Calculated properties

We ran HISS on a regular Si-O bond near the interface of SiO$_2$ on 4H-SiC(11$\bar{2}$0) (0.2 Å into the 4H-SiC from interface 1, total charge 0, reaction: Si-O + H2 → Si-H + H-O) (remark: one path at one site in one model; not checked against measurements) and found that its ΔE‡ (forward) is 3.29 eV, its reverse energy barrier is 1.56 eV and its total-energy change from initial to final state is 1.73 eV.
We ran RPBE on a Ga DB backed by three N atoms near the GaN(0001)/Al$_2$SiO$_5$ interface (0.9 Å into the GaN from interface 1, the Ga face, (0001), of GaN against Al2SiO5, total charge 0, reaction: Ga-H + H′2 → Ga-H′ + HH′) (remark: one path at one site in one model; not checked against measurements) and found that its ΔE‡ (forward) is 0.93 eV, its reverse energy barrier is 0.64 eV and its total-energy change from initial to final state is 0.29 eV.